DFT results

r2SCAN run on IrAlS (Pmn2₁) finished: lowest optical phonon at the zone centre (negative if imaginary) = 94.94 cm⁻¹, mean lattice thermal conductivity at 300 K = 21.06 W/(m K), mean lattice thermal conductivity at 300 K with a single isotope of each element = 21.33 W/(m K)
PET-OMAD-S (machine-learned potential) run on SrTaIr (P4/nmm) finished: lowest optical phonon at the zone centre (negative if imaginary) = 82.47 cm⁻¹